When the reaction Ru(chd)(CO)3 → Ru(chd)(CO)2* + CO (Ru(chd)(CO)3 = tricarbonyl(1,3-cyclohexadiene)ruthenium) at a full inhibitor layer of acetic acid (bound by AcOH + OH* → C2H3O2* + H2O; 0.7 per nm²) on methyl-terminated amorphous SiO$_{2}$ with residual OH (2.8 Si-CH$_{3}$ and 1.4 OH per nm²), a model of SiOCH (10 Pa gas pressure, 1.45 nm² cell) is calculated with transition-state theory on rev-vdW-DF2//r2SCAN+rVV10 (remark: not checked against measurements; an unconfirmed saddle; one patch of a glass that a learned potential made; the slab may have a lower form; with estimated vibrations), the Arrhenius activation energy for reaction from the adsorbed state (250 °C) is 1.50 eV, the log10 of the first-order rate constant for reaction of the adsorbed species, in s⁻¹, at 250 °C is -0.8, the common logarithm of the rate coefficient for the reverse process (per second) at 250 °C is 11.7 and the log10 γ (γ = reaction probability per collision) at 250 °C is -15.1.